Compound & Symmetry & Case & Method & Remark & Result \\
\hline
BaBi2O5 & Cmcm & hole carriers & r2SCAN with spin–orbit coupling & The undoped crystal's own electrons and holes change the coefficient by 10 μV/K or more up to 10²⁰ per cm³ at 300 K, up to 10²¹ at 600 K and up to 10²¹ at 900 K, and the second set's often at heavier doping and lower temperature too. Those values, of which some even have their sign reversed, hang on the overlap, and on giving electrons and holes the same relaxation time. r2SCAN can close a real gap. HSE06 gives these bands no gap & thermoelectric power (TEP) at 300 K with doping of 1e+18 per cubic centimetre -9 μV K⁻¹ \\
orthorhombic perovskite ZnGeO3 & - & hole carriers & HSE06 with spin–orbit coupling & - & thermoelectric power (TEP) at 300 K with doping of 1e+18 per cubic centimetre 730 μV K⁻¹; thermoelectric power (TEP) at 300 K with doping of 1e+19 per cubic centimetre 532 μV K⁻¹; thermoelectric power (TEP) at 300 K with doping of 1e+20 per cubic centimetre 336 μV K⁻¹; thermoelectric power (TEP) at 300 K with doping of 1e+21 per cubic centimetre 155 μV K⁻¹ \\
Li4Ca(BO3)2 & Pnnm & n-type conduction & HSE06 with spin–orbit coupling & - & thermoelectric power (TEP) at 300 K with doping of 1e+21 per cubic centimetre -22 μV K⁻¹ \\
SrInF5 & C2/c & hole carriers & HSE06 with spin–orbit coupling & - & thermoelectric power (TEP) at 300 K with doping of 1e+18 per cubic centimetre 718 μV K⁻¹; thermoelectric power (TEP) at 300 K with doping of 1e+19 per cubic centimetre 520 μV K⁻¹; thermoelectric power (TEP) at 300 K with doping of 1e+20 per cubic centimetre 321 μV K⁻¹; thermoelectric power (TEP) at 300 K with doping of 1e+21 per cubic centimetre 122 μV K⁻¹ \\
C18H24CdN10O6 & P-1 & hole carriers & r2SCAN with spin–orbit coupling & The holes are so heavy that they may hop rather than move in bands, which the calculation assumes & thermoelectric power (TEP) at 300 K with doping of 1e+21 per cubic centimetre 79 μV K⁻¹ \\
Aurivillius-phase Bi2W2O9 & Pbcn & n-type conduction & r2SCAN with spin–orbit coupling & - & thermoelectric power (TEP) at 300 K with doping of 1e+18 per cubic centimetre -576 μV K⁻¹; thermoelectric power (TEP) at 300 K with doping of 1e+19 per cubic centimetre -378 μV K⁻¹; thermoelectric power (TEP) at 300 K with doping of 1e+20 per cubic centimetre -181 μV K⁻¹; thermoelectric power (TEP) at 300 K with doping of 1e+21 per cubic centimetre -45 μV K⁻¹ \\
Ca2InSbO6 & P21/c & holes & HSE06 with spin–orbit coupling & The holes are so heavy that they may hop rather than move in bands, which the calculation assumes & thermoelectric power (TEP) at 300 K with doping of 1e+18 per cubic centimetre 749 μV K⁻¹; thermoelectric power (TEP) at 300 K with doping of 1e+19 per cubic centimetre 550 μV K⁻¹; thermoelectric power (TEP) at 300 K with doping of 1e+20 per cubic centimetre 354 μV K⁻¹; thermoelectric power (TEP) at 300 K with doping of 1e+21 per cubic centimetre 175 μV K⁻¹ \\
BaTeSe & Imm2 & hole carriers & HSE06 with spin–orbit coupling & - & thermoelectric power (TEP) at 300 K with doping of 1e+21 per cubic centimetre -13 μV K⁻¹ \\
Ag4CdSi2S7 & Cc & holes & r2SCAN with spin–orbit coupling & - & thermoelectric power (TEP) at 300 K with doping of 1e+21 per cubic centimetre 26 μV K⁻¹ \\
Ge2TeSe & Pmc21 & n-type conduction & HSE06 with spin–orbit coupling & - & thermoelectric power (TEP) at 300 K with doping of 1e+19 per cubic centimetre -239 μV K⁻¹ \\
Lu2Sn2O7 & Fd-3m & holes & HSE06 with spin–orbit coupling & - & thermoelectric power (TEP) at 300 K with doping of 1e+18 per cubic centimetre 677 μV K⁻¹; thermoelectric power (TEP) at 300 K with doping of 1e+19 per cubic centimetre 480 μV K⁻¹; thermoelectric power (TEP) at 300 K with doping of 1e+20 per cubic centimetre 288 μV K⁻¹; thermoelectric power (TEP) at 300 K with doping of 1e+21 per cubic centimetre 116 μV K⁻¹ \\
tetragonal PdO & P42/mmc & electrons & HSE06 with spin–orbit coupling & - & thermoelectric power (TEP) at 300 K with doping of 1e+18 per cubic centimetre -545 μV K⁻¹; thermoelectric power (TEP) at 300 K with doping of 1e+19 per cubic centimetre -348 μV K⁻¹; thermoelectric power (TEP) at 300 K with doping of 1e+20 per cubic centimetre -162 μV K⁻¹; thermoelectric power (TEP) at 300 K with doping of 1e+21 per cubic centimetre -41 μV K⁻¹ \\
Ag2S3 & Fdd2 & hole carriers & r2SCAN with spin–orbit coupling & The undoped crystal's own electrons and holes change the coefficient by 10 μV/K or more up to 10¹⁸ per cm³ at 900 K, and the second set's often at heavier doping and lower temperature too. Those values hang on the gap, and on giving electrons and holes the same relaxation time. r2SCAN usually makes a gap too narrow. HSE06 gives these bands a gap of 1.71 eV & thermoelectric power (TEP) at 300 K with doping of 1e+21 per cubic centimetre 22 μV K⁻¹ \\
La2MgGeO6 & R-3 & electrons & HSE06 with spin–orbit coupling & - & thermoelectric power (TEP) at 300 K with doping of 1e+18 per cubic centimetre -577 μV K⁻¹; thermoelectric power (TEP) at 300 K with doping of 1e+19 per cubic centimetre -379 μV K⁻¹; thermoelectric power (TEP) at 300 K with doping of 1e+20 per cubic centimetre -189 μV K⁻¹; thermoelectric power (TEP) at 300 K with doping of 1e+21 per cubic centimetre -48 μV K⁻¹ \\
4H-SiC & - & n-type conduction & HSE06 with spin–orbit coupling & - & thermoelectric power (TEP) at 300 K with doping of 1e+20 per cubic centimetre -108 μV K⁻¹ \\
Bi2WO6 & Aea2 & hole carriers & HSE06 with spin–orbit coupling & - & thermoelectric power (TEP) at 300 K with doping of 1e+18 per cubic centimetre 735 μV K⁻¹ \\
BaCa2BiAs & P4mm & electrons & HSE06 with spin–orbit coupling & - & thermoelectric power (TEP) at 300 K with doping of 1e+18 per cubic centimetre -301 μV K⁻¹; thermoelectric power (TEP) at 300 K with doping of 1e+19 per cubic centimetre -127 μV K⁻¹; thermoelectric power (TEP) at 300 K with doping of 1e+20 per cubic centimetre -54 μV K⁻¹ \\
Al5Sb3Te3 & Pmm2 & hole carriers & HSE06 with spin–orbit coupling & - & thermoelectric power (TEP) at 300 K with doping of 1e+21 per cubic centimetre 13 μV K⁻¹ \\
MgSiO3 orthopyroxene & - & n-type conduction & hybrid DFT (HSE06) & - & thermoelectric power (TEP) at 300 K with doping of 1e+18 per cubic centimetre -386 μV K⁻¹; thermoelectric power (TEP) at 300 K with doping of 1e+19 per cubic centimetre -197 μV K⁻¹; thermoelectric power (TEP) at 300 K with doping of 1e+20 per cubic centimetre -61 μV K⁻¹ \\
Sr2SnS3F2 & Pnma & n-type conduction & HSE06 with spin–orbit coupling & - & thermoelectric power (TEP) at 300 K with doping of 1e+18 per cubic centimetre -453 μV K⁻¹; thermoelectric power (TEP) at 300 K with doping of 1e+19 per cubic centimetre -260 μV K⁻¹; thermoelectric power (TEP) at 300 K with doping of 1e+20 per cubic centimetre -105 μV K⁻¹; thermoelectric power (TEP) at 300 K with doping of 1e+21 per cubic centimetre -25 μV K⁻¹ \\
CuPtRhS4 & Imma & hole carriers & HSE06 with spin–orbit coupling & - & thermoelectric power (TEP) at 300 K with doping of 1e+18 per cubic centimetre 779 μV K⁻¹; thermoelectric power (TEP) at 300 K with doping of 1e+19 per cubic centimetre 581 μV K⁻¹; thermoelectric power (TEP) at 300 K with doping of 1e+20 per cubic centimetre 383 μV K⁻¹; thermoelectric power (TEP) at 300 K with doping of 1e+21 per cubic centimetre 187 μV K⁻¹ \\
Pb5I2F8 & R3m & hole carriers & HSE06 with spin–orbit coupling & - & thermoelectric power (TEP) at 300 K with doping of 1e+18 per cubic centimetre 481 μV K⁻¹; thermoelectric power (TEP) at 300 K with doping of 1e+19 per cubic centimetre 283 μV K⁻¹; thermoelectric power (TEP) at 300 K with doping of 1e+20 per cubic centimetre 95 μV K⁻¹; thermoelectric power (TEP) at 300 K with doping of 1e+21 per cubic centimetre 48 μV K⁻¹ \\
TaNiP2 & Pnma & hole carriers & r2SCAN with spin–orbit coupling & The undoped crystal's own electrons and holes change the coefficient by 10 μV/K or more up to 10²¹ per cm³ at 300 K, up to 10²¹ at 600 K and up to 10²¹ at 900 K, and the second set's often at heavier doping and lower temperature too. Those values hang on the overlap, and on giving electrons and holes the same relaxation time. r2SCAN can close a real gap & thermoelectric power (TEP) at 300 K with doping of 1e+18 per cubic centimetre 9 μV K⁻¹; thermoelectric power (TEP) at 300 K with doping of 1e+19 per cubic centimetre 9 μV K⁻¹; thermoelectric power (TEP) at 300 K with doping of 1e+20 per cubic centimetre 9 μV K⁻¹; thermoelectric power (TEP) at 300 K with doping of 1e+21 per cubic centimetre 2 μV K⁻¹ \\
La2Ti2O5Se2 & C2/m & n-type conduction & r2SCAN with spin–orbit coupling & The undoped crystal's own electrons and holes change the coefficient by 10 μV/K or more up to 10¹⁹ per cm³ at 900 K, and the second set's often at heavier doping and lower temperature too. Those values hang on the gap, and on giving electrons and holes the same relaxation time. r2SCAN usually makes a gap too narrow. HSE06 gives these bands a gap of 1.50 eV & thermoelectric power (TEP) at 300 K with doping of 1e+21 per cubic centimetre -52 μV K⁻¹ \\
Y2WO6 & P212121 & hole carriers & hybrid DFT (HSE06) & The holes are so heavy that they may hop rather than move in bands, which the calculation assumes & thermoelectric power (TEP) at 300 K with doping of 1e+18 per cubic centimetre 690 μV K⁻¹; thermoelectric power (TEP) at 300 K with doping of 1e+19 per cubic centimetre 491 μV K⁻¹; thermoelectric power (TEP) at 300 K with doping of 1e+20 per cubic centimetre 294 μV K⁻¹; thermoelectric power (TEP) at 300 K with doping of 1e+21 per cubic centimetre 112 μV K⁻¹ \\
LaZnSn & P63/mmc & hole carriers & HSE06 with spin–orbit coupling & - & thermoelectric power (TEP) at 300 K with doping of 1e+21 per cubic centimetre 5 μV K⁻¹ \\
TiMo2Se4S2 & P3m1 & hole carriers & HSE06 with spin–orbit coupling & - & thermoelectric power (TEP) at 300 K with doping of 1e+19 per cubic centimetre 8 μV K⁻¹ \\
Ca3Ga5 & Cmcm & n-type conduction & r2SCAN with spin–orbit coupling & The undoped crystal's own electrons and holes change the coefficient by 10 μV/K or more up to 10²¹ per cm³ at 300 K, up to 10²¹ at 600 K and up to 10²¹ at 900 K, and the second set's often at heavier doping and lower temperature too. Those values, of which some even have their sign reversed, hang on the overlap, and on giving electrons and holes the same relaxation time. r2SCAN can close a real gap. HSE06 gives these bands no gap & thermoelectric power (TEP) at 300 K with doping of 1e+20 per cubic centimetre 5 μV K⁻¹; thermoelectric power (TEP) at 300 K with doping of 1e+21 per cubic centimetre 8 μV K⁻¹ \\
Bi2Sb2Te3Se3 & R3m & holes & HSE06 with spin–orbit coupling & - & thermoelectric power (TEP) at 300 K with doping of 1e+19 per cubic centimetre 143 μV K⁻¹; thermoelectric power (TEP) at 300 K with doping of 1e+21 per cubic centimetre 19 μV K⁻¹ \\
Na2GeS3 & P21/c & n-type conduction & HSE06 with spin–orbit coupling & - & thermoelectric power (TEP) at 300 K with doping of 1e+21 per cubic centimetre -58 μV K⁻¹ \\
Ag2HgSnSe2S2 & Fmm2 & hole carriers & HSE06 with spin–orbit coupling & - & thermoelectric power (TEP) at 300 K with doping of 1e+18 per cubic centimetre 462 μV K⁻¹; thermoelectric power (TEP) at 300 K with doping of 1e+19 per cubic centimetre 271 μV K⁻¹; thermoelectric power (TEP) at 300 K with doping of 1e+20 per cubic centimetre 118 μV K⁻¹; thermoelectric power (TEP) at 300 K with doping of 1e+21 per cubic centimetre 74 μV K⁻¹ \\
Bi2Ge3Se6 & R3m & hole carriers & r2SCAN with spin–orbit coupling & The undoped crystal's own electrons and holes change the coefficient by 10 μV/K or more up to 10²⁰ per cm³ at 300 K, up to 10²¹ at 600 K and up to 10²¹ at 900 K, and the second set's often at heavier doping and lower temperature too. Those values, of which some even have their sign reversed, hang on the overlap, and on giving electrons and holes the same relaxation time. r2SCAN can close a real gap. HSE06 gives these bands no gap & thermoelectric power (TEP) at 300 K with doping of 1e+20 per cubic centimetre -3 μV K⁻¹ \\